Calculated properties

According to ωB97M-V/SMD//B3LYP-D4, the wet acid-etch step hydrolysing the Ge-O bond of GeF3-OSi(OH)3, a cluster model of Ge silicate, with H3O⁺ in water (3 additional explicit water molecules, 1 M etchant, associative mechanism) (remark: this method missed its lab check) has a relative Gibbs energy of the pre-reactive complex (25 °C, separated reactants as zero) of 34.6 kJ/mol, a ΔG at 25 °C from the separated reactants to the first transition state (Ge–O bond formation with hydrogen transfer) of 35.8 kJ/mol, a ΔG(INT1, adduct) at 25 °C relative to separated reactants of 9.7 kJ/mol, a Gibbs energy at 25 °C of the second transition state, where the germanium–oxygen bond forms, referenced to infinitely separated reactants of 21.1 kJ/mol, a Gibbs free energy of the second intermediate (adduct) relative to the separated reactants at 25 °C of -6.5 kJ/mol and an Int3 adduct free energy vs. free reactants (25 °C) of -5.7 kJ/mol.

At the ωB97M-V/SMD//B3LYP-D4 level, the acid-hydrolytic rupture of the Si–N linkage of Si(NH2)2(OH)-NHSiH3 (a molecular model of silicon nitride) by H3O⁺ in aqueous media (with 1 more explicit water and 1 M etchant, adduct-forming associative path) (remark: this method missed its lab check; with so few waters the separated reactants lie too high, so the etchant seems too reactive) shows a relative Gibbs energy of the pre-reactive complex (25 °C, separated reactants as zero) of -39.7 kJ/mol, a Gibbs free energy of the first transition state (Si-O bond formation) relative to the separated reactants at 25 °C of -27.0 kJ/mol, a ΔG(INT1, adduct) at 25 °C relative to separated reactants of -35.0 kJ/mol, a Gibbs free energy change from the isolated reactants to the second transition state (involving 2 H transfers) at 25 °C of -0.7 kJ/mol, a Gibbs free energy of the second intermediate (adduct) relative to the separated reactants at 25 °C of -95.7 kJ/mol and a Gibbs free energy of TS3 (2 H transfers) relative to the separated reactants at 25 °C of 4.0 kJ/mol.

At the PBE0-D3(BJ)/SMD//B3LYP-D4 level, aqueous acid attack by H3O⁺ on cluster-modeled SiGe (GeH(OH)2-SiH3) with hydrolytic Ge-Si bond rupture (3 additional explicit water molecules, 1 M etchant, dissociative pathway) (remark: this method missed its lab check; probably too high, as the hydronium must stay beside the bond) shows a relative Gibbs energy of the pre-reactive complex (25 °C, separated reactants as zero) of 19.9 kJ/mol, a ΔG(TS1) relative to the separated reactants, Ge-Si bond breaking with H transfer, 25 °C of 197.9 kJ/mol, a Gibbs free energy of the intermediate (bond cleaved, nothing in its place) relative to the separated reactants at 25 °C of 145.8 kJ/mol and a relative free energy of the product complex (PC) at 25 °C, with the sum of the isolated reactants set to zero of 10.0 kJ/mol.

According to LC-ωPBE-D3(BJ)/SMD//B3LYP-D4, the aqueous-phase hydrolysis of the Si-C linkage by H3O⁺ in the Si(CH3)(OH)2-CH3 cluster representing a low-κ organosilicate dielectric (3 additional explicit water molecules, 1 M etchant, dissociative pathway) (remark: this method missed its lab check; probably too high, as the hydronium must stay beside the bond) has a relative Gibbs energy of the pre-reactive complex (25 °C, separated reactants as zero) of 31.0 kJ/mol, a Gibbs energy of the first transition state relative to the separated reactants (Si-C breaks and H transfer, 25 °C) of 165.0 kJ/mol, a Gibbs free energy of the intermediate (bond cleaved, nothing in its place) relative to the separated reactants at 25 °C of 118.8 kJ/mol and a relative free energy of the product complex (PC) at 25 °C, with the sum of the isolated reactants set to zero of -46.1 kJ/mol.

According to r2SCAN-D4/SMD//B3LYP-D4, wet-chemical oxidation of the Si-C bond of Si(OH)F2-CH3 (low-k organosilicate cluster model) by aqueous CH3CO3H (reactants plus 3 explicit H2O, etchant conc. 1 M, multistep oxidative route) (remark: this method missed its lab check) has a relative Gibbs energy of the pre-reactive complex (25 °C, separated reactants as zero) of 16.8 kJ/mol, a Gibbs energy of the first transition state relative to the separated reactants (2 Si-O bonds form and 3 H transfers, 25 °C) of 85.5 kJ/mol, a Gibbs free energy change for forming the intermediate adduct from the separated reactants at 25 °C of 48.0 kJ/mol, a Gibbs energy of the second transition state relative to the separated reactants (C-O forms, Si-C breaks and O-O breaks, 25 °C) of 78.6 kJ/mol and a relative free energy of the product complex (PC) at 25 °C, with the sum of the isolated reactants set to zero of -312.8 kJ/mol.

According to LC-ωPBE-D3(BJ)/SMD//B3LYP-D4, the aqueous cleavage of the Si-O bond of SiF-O at a corner of the cube Si8O12, whose other corners bear H (a cluster model of SiO2) by HF (3 further explicit waters, etchant at 1 mol/L, associative path) (remark: this method missed its lab check) has a relative Gibbs energy of the pre-reactive complex (25 °C, separated reactants as zero) of 31.6 kJ/mol, a ΔG‡(TS1) relative to separated reactants (Si–F formation + 2 H transfers, 25 °C) of 65.7 kJ/mol, a ΔG(INT1, adduct) at 25 °C relative to separated reactants of 42.0 kJ/mol, a G_rel of the 2nd TS (H transfer, 25 °C, reference: reactants at infinite separation) of 52.9 kJ/mol, a Gibbs free energy of the second intermediate (adduct) relative to the separated reactants at 25 °C of 54.7 kJ/mol and a G_rel of the 3rd TS (Si-O bond-breaking step, T = 25 °C, zero at isolated reactants) of 57.6 kJ/mol.

At the PBE0-D3(BJ)/SMD//B3LYP-D4 level, the aqueous cleavage of the Ti-N bond of Ti(OOH)(OH)2-NHTi(OH)3 (a cluster model of titanium nitride in peroxide) by H3PO4 (extra explicit waters: 3, etchant: 1 M, path: new group binds to the metal first) (remark: this method missed its lab check; includes the metal's uptake of water; the metal may hold too few waters; forms with a further bridge, which can be much lower, were left out) shows a relative Gibbs energy of the pre-reactive complex (25 °C, separated reactants as zero) of -30.2 kJ/mol, a Gibbs free energy of the first transition state (Ti-O bond formation) relative to the separated reactants at 25 °C of 4.1 kJ/mol, a Gibbs free energy of the intermediate (bond intact, new non-water ligand on the metal) relative to the separated reactants at 25 °C of -43.5 kJ/mol, a relative Gibbs energy of TS2 (Ti-N cleavage and H transfer, 25 °C, separated reactants = 0) of -17.1 kJ/mol and a relative free energy of the product complex (PC) at 25 °C, with the sum of the isolated reactants set to zero of -119.9 kJ/mol.

At the LC-ωPBE-D3(BJ)/SMD//B3LYP-D4 level, Si-N scission by HO2⁻(aq) (no O-O scission in the anion, SiCN modeled as the cluster Si(CH3)3-NHSiH3) (3 more waters included explicitly, 1 mol dm⁻³ etchant, proceeds directly with no adduct) (remark: this method missed its lab check) shows a relative Gibbs energy of the pre-reactive complex (25 °C, separated reactants as zero) of 26.4 kJ/mol, a relative free energy of the TS (Si-O formation, Si-N cleavage and H transfer, separated reactants = 0, 25 °C) of 87.6 kJ/mol and a relative free energy of the product complex (PC) at 25 °C, with the sum of the isolated reactants set to zero of 0.3 kJ/mol.

According to ωB97M-V/SMD//B3LYP-D4, the aqueous ScCl2(H2O)-NHSc(OH)2(H2O) + OH⁻ reaction (Sc–N cleavage, ScN cluster model) (3 extra explicit H2O, [etchant] = 1 M, hydrolysis pathway) (remark: this method missed its lab check; includes the metal's uptake of water; the metal may hold too few waters; forms with a further bridge, which can be much lower, were left out) has a relative Gibbs energy of the pre-reactive complex (25 °C, separated reactants as zero) of -128.0 kJ/mol, a Gibbs energy of the transition state relative to the separated reactants (Sc-N breaking and H transfer, 25 °C) of -74.1 kJ/mol and a relative free energy of the product complex (PC) at 25 °C, with the sum of the isolated reactants set to zero of -184.3 kJ/mol.

According to ωB97M-V/SMD//B3LYP-D4, the aqueous cleavage of the Si-O bond of Si(C6H5)(OH)2-OSiH3 (a cluster model of a low-k film or a silane's monolayer) by water (helped by H3PO4) (3 further explicit waters, etchant at 1 mol/L, associative path) (remark: this method missed its lab check) has a relative Gibbs energy of the pre-reactive complex (25 °C, separated reactants as zero) of 24.0 kJ/mol, a Gibbs free energy of the first transition state (Si-O bond formation) relative to the separated reactants at 25 °C of 71.7 kJ/mol, a ΔG(INT1, adduct) at 25 °C relative to separated reactants of 63.1 kJ/mol, a Gibbs free energy of the second intermediate (adduct) relative to the separated reactants at 25 °C of 87.7 kJ/mol and a relative free energy of the product complex (PC) at 25 °C, with the sum of the isolated reactants set to zero of 35.8 kJ/mol.

At the ωB97M-V/SMD//B3LYP-D4 level, the aqueous cleavage of the Ge-S bond of Ge(OH)3-SGeH3 (a cluster model of sulfur-passivated germanium) by HF (3 additional explicit water molecules, 1 M etchant, associative mechanism) (remark: this method missed its lab check) shows a relative Gibbs energy of the pre-reactive complex (25 °C, separated reactants as zero) of 20.4 kJ/mol, a ΔG at 25 °C from the separated reactants to the first transition state (Ge–F bond formation with hydrogen transfer) of 46.2 kJ/mol, a ΔG(INT1, adduct) at 25 °C relative to separated reactants of 29.3 kJ/mol, a G_rel of the 2nd TS (H transfer, 25 °C, reference: reactants at infinite separation) of 70.2 kJ/mol and a Gibbs free energy of the second intermediate (adduct) relative to the separated reactants at 25 °C of 54.5 kJ/mol.

At the DLPNO-CCSD(T)/CBS//B3LYP-D4 plus ωB97M-V/SMD solvation level, the Si–N bond-breaking reaction between HF2⁻ and a cluster mimicking silicon nitride (Si(NH2)2(OH)-NHSiH3) under aqueous conditions (no extra explicit H2O, [etchant] = 1 M, associative mechanism) (remark: this method missed its lab check; with so few waters the separated reactants lie too high, so the etchant seems too reactive) shows a relative Gibbs energy of the pre-reactive complex (25 °C, separated reactants as zero) of 6.6 kJ/mol, a Gibbs free energy of the first transition state (Si-F bond formation) relative to the separated reactants at 25 °C of 64.8 kJ/mol, a ΔG(INT1, adduct) at 25 °C relative to separated reactants of -18.0 kJ/mol, a G_rel of the 2nd TS (H transfer, 25 °C, reference: reactants at infinite separation) of 51.1 kJ/mol, a Gibbs free energy of the second intermediate (adduct) relative to the separated reactants at 25 °C of 15.1 kJ/mol and a relative free energy of the product complex (PC) at 25 °C, with the sum of the isolated reactants set to zero of -41.9 kJ/mol.

At the r2SCAN-D4/SMD//B3LYP-D4 level, cleavage of the Si-O bond of Si(CH3)2-O by OH⁻ in aqueous solution, ring Si(CH3)2O(SiH2O)3 (cluster model of a low-k organosilicate) (3 additional explicit water molecules, 1 M etchant, associative mechanism) (remark: this method missed its lab check) shows a relative Gibbs energy of the pre-reactive complex (25 °C, separated reactants as zero) of 33.7 kJ/mol, a Gibbs free energy of the first transition state (Si-O bond formation) relative to the separated reactants at 25 °C of 65.5 kJ/mol, a Gibbs free energy change for forming the intermediate adduct from the separated reactants at 25 °C of 47.7 kJ/mol, a Gibbs energy of the Si–O cleavage transition state (TS2) at 25 °C measured from the reactants at infinite separation of 55.3 kJ/mol and a relative free energy of the product complex (PC) at 25 °C, with the sum of the isolated reactants set to zero of -11.8 kJ/mol.

At the r2SCAN-D4/SMD//B3LYP-D4 level, Si-Si bond cleavage in Si(SiH3)F2-SiH3 (a cluster model of silicon) by HF2⁻ in aqueous solution (with 1 more explicit water and 1 M etchant, adduct-forming associative path) (remark: this method missed its lab check; with so few waters the separated reactants lie too high, so the etchant seems too reactive) shows a relative Gibbs energy of the pre-reactive complex (25 °C, separated reactants as zero) of 27.4 kJ/mol, a ΔG(INT1, adduct) at 25 °C relative to separated reactants of -3.2 kJ/mol, a ΔG(separated reactants → TS2) for Si–Si bond cleavage at 25 °C of 50.9 kJ/mol, a second-intermediate free energy referenced to the free reactants (bond broken, entering group bonded to the centre, 25 °C) of 45.5 kJ/mol and a relative free energy of the product complex (PC) at 25 °C, with the sum of the isolated reactants set to zero of -139.5 kJ/mol.

According to LC-ωPBE-D3(BJ)/SMD//B3LYP-D4, the aqueous cleavage of the Si-O bond of Si(OH)3-OH by water (helped by NH4⁺) (3 additional explicit water molecules, 1 M etchant, associative mechanism) (remark: this method missed its lab check) has a relative Gibbs energy of the pre-reactive complex (25 °C, separated reactants as zero) of 21.2 kJ/mol, a Gibbs free energy change for forming the intermediate adduct from the separated reactants at 25 °C of 89.4 kJ/mol and a relative free energy of the product complex (PC) at 25 °C, with the sum of the isolated reactants set to zero of 23.2 kJ/mol.

According to ωB97M-V/SMD//B3LYP-D4, the aqueous cleavage of the Si-O bond of Si(CH3)2-O in the ring Si(CH3)2O(SiH2O)3 (a cluster model of a low-k organosilicate) by acid hydrolysis with H3O⁺ (3 additional explicit water molecules, 1 M etchant, associative mechanism) (remark: this method missed its lab check; probably too high, as the hydronium must stay beside the bond) has a relative Gibbs energy of the pre-reactive complex (25 °C, separated reactants as zero) of 37.5 kJ/mol, a ΔG‡(TS1) relative to separated reactants (Si–O formation + 2 H transfers, 25 °C) of 100.1 kJ/mol and a relative free energy of the product complex (PC) at 25 °C, with the sum of the isolated reactants set to zero of 52.9 kJ/mol.

At the LC-ωPBE-D3(BJ)/SMD//B3LYP-D4 level, HF-mediated Si–O bond scission in aqueous SiF3-OHf(OH)3 (a molecular model of hafnium silicate) (3 additional explicit water molecules, 1 M etchant, associative mechanism) (remark: this method missed its lab check; includes the metal's uptake of water; the metal may hold too few waters; forms with a further bridge, which can be much lower, were left out) shows a relative Gibbs energy of the pre-reactive complex (25 °C, separated reactants as zero) of -52.9 kJ/mol, a Gibbs free energy of the first transition state (Si-F bond formation) relative to the separated reactants at 25 °C of -40.1 kJ/mol, a ΔG(INT1, adduct) at 25 °C relative to separated reactants of -66.0 kJ/mol, a Gibbs free energy change from the isolated reactants to the second transition state (involving 2 H transfers) at 25 °C of -26.4 kJ/mol, a Gibbs free energy of the second intermediate (adduct) relative to the separated reactants at 25 °C of -42.5 kJ/mol and a ΔG(TS3, Si–O formation) vs. separated reactants at 25 °C of -27.3 kJ/mol.

According to ωB97M-V/C-PCM//B3LYP-D4, the aqueous oxidation of the Ge-Ge bond of Ge(GeH3)3-GeH3 (a cluster model of germanium) by H2O2 with HCl (3 further explicit waters, etchant at 1 mol/L, its parts already together, one-step oxidation) (remark: this method missed its lab check) has a relative Gibbs energy of the pre-reactive complex (25 °C, separated reactants as zero) of 45.2 kJ/mol and a relative free energy of the product complex (PC) at 25 °C, with the sum of the isolated reactants set to zero of -301.1 kJ/mol.

At the r2SCAN-D4/SMD//B3LYP-D4 level, acid hydrolysis of the Mo–N bond by aqueous H3O⁺ in the MoO2(OH)-NHMoO2OH cluster model of an oxidized molybdenum nitride surface (3 extra explicit H2O, [etchant] = 1 M, hydrolysis pathway) (remark: this method missed its lab check; includes the metal's uptake of water; the metal may hold too few waters; forms with a further bridge, which can be much lower, were left out) shows a relative Gibbs energy of the pre-reactive complex (25 °C, separated reactants as zero) of -6.1 kJ/mol, a Gibbs free energy of activation for Mo–N bond cleavage at 25 °C relative to the separated reactants of 24.3 kJ/mol and a relative free energy of the product complex (PC) at 25 °C, with the sum of the isolated reactants set to zero of -62.7 kJ/mol.

At the PBE0-D3(BJ)/SMD//B3LYP-D4 level, the aqueous cleavage of the Zr-O bond of ZrF3-OZr(OH)3 (a cluster model of ZrO2) by water (3 further explicit waters, in pure water, hydrolysis) (remark: this method missed its lab check; includes the metal's uptake of water; the metal may hold too few waters; forms with a further bridge, which can be much lower, were left out) shows a relative Gibbs energy of the pre-reactive complex (25 °C, separated reactants as zero) of -82.8 kJ/mol and a Gibbs free energy of activation for Zr–O bond cleavage at 25 °C relative to the separated reactants of -38.3 kJ/mol.

At the ωB97M-V/SMD//B3LYP-D4 level, the aqueous cleavage of the Si-O bond of Si(OH)3-OB(OH)3⁻ (a cluster model of borosilicate glass) by HF with H3PO4 (3 more waters included explicitly, 1 mol dm⁻³ etchant with its components already associated, proceeds associatively) (remark: this method missed its lab check) shows a relative Gibbs energy of the pre-reactive complex (25 °C, separated reactants as zero) of -28.7 kJ/mol, a Gibbs free energy of the first transition state (Si-F bond formation) relative to the separated reactants at 25 °C of 25.1 kJ/mol, a ΔG(INT1, adduct) at 25 °C relative to separated reactants of 5.3 kJ/mol, a Gibbs free energy of the second intermediate (adduct) relative to the separated reactants at 25 °C of -6.7 kJ/mol, a G_rel of the 3rd TS (Si-O bond-breaking step, T = 25 °C, zero at isolated reactants) of -1.6 kJ/mol and a relative free energy of the product complex (PC) at 25 °C, with the sum of the isolated reactants set to zero of -24.3 kJ/mol.

At the ωB97M-V/C-PCM//B3LYP-D4 level, the aqueous AlCl2(H2O)-OAl(OH)2(H2O) + HF2⁻ reaction (Al–O cleavage, Al2O3 cluster model) (extra explicit waters: 3, etchant: 1 M, path: new group binds to the metal first) (remark: this method missed its lab check; includes the metal's uptake of water; the metal may hold too few waters; forms with a further bridge, which can be much lower, were left out) shows a relative Gibbs energy of the pre-reactive complex (25 °C, separated reactants as zero) of -59.3 kJ/mol, a ΔG at 25 °C from the separated reactants to the first transition state (Al–F bond formation with hydrogen transfer) of -34.3 kJ/mol, a Gibbs free energy of the first intermediate (bond intact, new non-water ligand on the metal) relative to the separated reactants at 25 °C of -92.8 kJ/mol, a ΔG‡ of TS2 (Al–F bond making with H transfer, 25 °C) measured from the separated reactants of -50.7 kJ/mol, a ΔG(separated reactants → Int2) at 25 °C, with the bond still intact and a new ligand other than water on the metal of -115.5 kJ/mol and a G_rel of the 3rd TS (Al-O bond-breaking step, T = 25 °C, zero at isolated reactants) of -72.6 kJ/mol.

At the PBE0-D3(BJ)/SMD//B3LYP-D4 level, the aqueous oxidation of the Si(OH)F-Si back bond at an edge site of an H-capped Si10 cluster modelling silicon (100), by H2O2 with F⁻ (3 extra waters included explicitly, relative to the preassociated etchant at 1 M, multistep oxidation path) (remark: this method missed its lab check) shows a relative Gibbs energy of the pre-reactive complex (25 °C, separated reactants as zero) of 1.6 kJ/mol, a ΔG‡(TS1) relative to separated reactants (Si–O formation + 2 H transfers, 25 °C) of 37.1 kJ/mol, a Gibbs free energy change for forming the intermediate adduct from the separated reactants at 25 °C of 21.8 kJ/mol, a Gibbs energy at 25 °C of the 2nd TS (forming bond Si–O, breaking bonds Si–Si and O–O, 3 hydrogen transfers) minus that of the separated reactants of 32.3 kJ/mol and a relative free energy of the product complex (PC) at 25 °C, with the sum of the isolated reactants set to zero of -488.6 kJ/mol.

According to ωB97M-V/SMD//B3LYP-D4, the wet-etch step in which aqueous HF cleaves the Si-H bond on silicon (modeled as the cluster SiH(SiH3)(OH)-H) (3 additional explicit water molecules, 1 M etchant, associative mechanism) (remark: this method missed its lab check) has a relative Gibbs energy of the pre-reactive complex (25 °C, separated reactants as zero) of 21.9 kJ/mol, a Gibbs free energy change for forming the intermediate adduct from the separated reactants at 25 °C of 57.0 kJ/mol, a free energy of the second transition state (Si–H bond breaking and hydrogen transfer) with respect to the isolated reactants at 25 °C of 64.3 kJ/mol and a relative free energy of the product complex (PC) at 25 °C, with the sum of the isolated reactants set to zero of -72.6 kJ/mol.